Simulation summary

Within PET-OMat-S (machine-learned potential), ordered Ge<sub>0.75</sub>Si<sub>0.25</sub> (#8) is found to have a formation energy of 0.01 eV/atom. Within r2SCAN, BaFe<sub>2</sub>HfO<sub>6</sub> (#155) (remark: not the ground state; doubtful: it includes the strain energy of another functional's geometry) is found to have a formation energy of -2.37 eV/atom. ordered ZrS<sub>1.5</sub>Se<sub>0.5</sub> (#160) was studied in optB88-vdW (remark: doubtful: it includes the strain energy of another functional's geometry), where its formation energy equals -1.53 eV/atom. Within PBE+U, Sr2CrReO6 (Fm-3m) is found to have a formation energy of -2.67 eV/atom. Al<sub>2</sub>Ta<sub>3</sub>C<sub>5</sub> (#12) was studied in PBE, where its formation energy equals -0.27 eV/atom. Within SevenNet-l3i5 (machine-learned potential), BaAl2SnO6 (I-42m) is found to have a formation energy of -2.32 eV/atom. Within MACE-MPA-0 (machine-learned potential), TiNbCo<sub>3</sub>Al<sub>3</sub> (#166) is found to have a formation energy of -0.24 eV/atom. Within PET-OMat-S (machine-learned potential), LiYS<sub>2</sub> (#166) is found to have a formation energy of -1.88 eV/atom. ordered HfS<sub>1.25</sub>Te<sub>0.75</sub> (#8) was studied in PBEsol, where its formation energy equals -1.28 eV/atom. Within PBEsol, Hf<sub>2</sub>SSe<sub>2</sub>Te (#156) (P3m1 atomic arrangement with 30% mixed pairs) (remark: doubtful: it includes the strain energy of another functional's geometry) is found to have a formation energy of -1.26 eV/atom. Li<sub>2</sub>CrSe<sub>2</sub> (#115) was studied in WC, where its formation energy equals -0.77 eV/atom. Ti4CrFe2Pt (R3m) was studied in PBE, where its formation energy equals -0.45 eV/atom. Cs<sub>2</sub>AgTaS<sub>4</sub> (#70) was studied in PBEsol (remark: doubtful: it includes the strain energy of another functional's geometry), where its formation energy equals -1.08 eV/atom. TlNbO4 (Cmmm) was studied in MACE-MPA-0 (machine-learned potential), where its formation energy equals -1.87 eV/atom. Within PET-OMat-S (machine-learned potential), Pb2CuS3 (P-6) is found to have a formation energy of -0.19 eV/atom. Hf<sub>2</sub>ZrCN<sub>2</sub> (#44) was studied in r2SCAN, where its formation energy equals -1.77 eV/atom.